DFT results

gaseous HfCl(OH)3⁺, doublet, cation of: chlorotrihydroxohafnium; ωB97X-D3(BJ); stockholder (Hirshfeld) charge on Hf 1.07 e; stockholder (Hirshfeld) charge on Cl 0.11 e; Hirshfeld charge of the least positive hydroxo (OH) ligand -0.11 e; maximum OH ligand charge (Hirshfeld) 0.03 e; Hirshfeld spin on Hf -0.01; Hirshfeld spin on Cl 0.56
gaseous HfOF2, name: difluorooxohafnium; ωB97X-D3(BJ); stockholder (Hirshfeld) charge on Hf 1.12 e; stockholder (Hirshfeld) charge on O -0.51 e; charge on each fluorine atom by Hirshfeld partitioning -0.30 e
gaseous Hf(CH2tBu)Cl3⁺, doublet, rearranged, cation of: trichloro(neopentyl)hafnium; ωB97X-D3(BJ); stockholder (Hirshfeld) charge on Hf 0.66 e; charge on each chlorine atom by Hirshfeld partitioning -0.10 e; Hirshfeld spin on Hf 0.14; lowest spin population on an individual chlorine atom from Hirshfeld analysis 0.01; highest Hirshfeld spin population among the chlorine atoms 0.03
gaseous HfCl3(NiPr2)⁻, doublet, anion of: trichloro(diisopropylamido)hafnium; ωB97X-D3(BJ); stockholder (Hirshfeld) charge on Hf 0.38 e; lowest Hirshfeld (stockholder) charge at any one chlorine centre -0.36 e; max. Hirshfeld charge on one Cl atom -0.34 e; Hirshfeld charge on the diisopropylamido ligand -0.33 e; Hirshfeld spin on Hf 0.78; Hirshfeld atomic spin population of each Cl 0.04
gaseous HfCl3(OCH2CF3), name: trichloro(2,2,2-trifluoroethoxo)hafnium; ωB97X-D3(BJ); stockholder (Hirshfeld) charge on Hf 0.72 e; charge on each chlorine atom by Hirshfeld partitioning -0.19 e; Hirshfeld charge on the 2,2,2-trifluoroethoxo ligand -0.16 e
gaseous HfCl2(OtBu)⁻, singlet, anion of: (tert-butoxo)dichlorohafnium; ωB97X-D3(BJ); stockholder (Hirshfeld) charge on Hf 0.04 e; charge on each chlorine atom by Hirshfeld partitioning -0.35 e; Hirshfeld charge q(OtBu) -0.32 e
gaseous HfCl(NMe2)3⁻, doublet, anion of: chlorotris(dimethylamido)hafnium; ωB97X-D3(BJ) (remark: the ion is at best metastable); stockholder (Hirshfeld) charge on Hf 0.45 e; stockholder (Hirshfeld) charge on Cl -0.40 e; lowest Hirshfeld charge on a single dimethylamido ligand -0.37 e; maximum Hirshfeld charge among the dimethylamido ligands -0.32 e; Hirshfeld spin on Hf 0.77; Hirshfeld spin on Cl 0.04
gaseous HfF3(NH3), name: amminetrifluorohafnium; ωB97X-D3(BJ); stockholder (Hirshfeld) charge on Hf 0.66 e; lowest Hirshfeld (stockholder) charge at any one fluorine centre -0.31 e; max. Hirshfeld charge on one F atom -0.30 e; q_Hirshfeld(NH3) 0.27 e; Hirshfeld spin on Hf 0.91; Hirshfeld atomic spin population of each F 0.01